| Compound | Space group | System | Method | Energy relative to the unstrained cell [meV/atom] | Mean in-plane stress, positive in tension [GPa] |
|---|---|---|---|---|---|
| Ti₂NbHf₂C₅ | R3m | ε_biax = -1.5% in the (0001) plane | MACE-MPA-0 (machine-learned potential) | 8.880 | -8.480 |
| In₃P₂As | P3m1 | ε_biax = -1.5% in the (0001) plane | GFN1-xTB (tight binding) | 4.074 | -1.634 |